DFT results

Within HSE06, C on Si's site near the interface of SiO2 on the polar faces of 4H-SiC (model 3) (0.8 Å into the 4H-SiC from interface 1, the Si face, (0001), of 4H-SiC against SiO2, at a site bonded to 3 C + 1 O) (remark: one site in one model) is found to have a net spin moment (charge state -1) of 1 μB, a length of the C atom's shortest bond, to C (charge state -1) of 1.574 Å, an intrinsic atomic orbital (IAO) charge of the C atom (charge state -1) of -0.77 e and a largest Hirshfeld spin of one atom, on C (charge state -1) of 0.49 μB. one F atom on free-standing graphene with a hole left by removing the six carbons of one ring (atom at the site where it lands) was studied in rev-vdW-DF2 on r2SCAN+rVV10 geometries, where its net spin moment equals 1 μB, its size of the largest atomic moment that opposes the main one (in its PAW sphere) equals 0.51 μB and its size of the largest atomic moment (in its PAW sphere) equals 0.53 μB.